With r²SCAN+rVV10 shifted to the HSE06 gap, we obtain for Cs2PS5 (P-1) a principal refractive index at 589 nm (46° from b) of 2.00, a refractive index at 589 nm in a direction 38° from the a axis of 2.06 and a refractive index at 589 nm at 17° to the c axis of 2.25. Calculations on YFeSi (P-62m) with r2SCAN yield an enthalpy of formation of -0.51 eV/atom.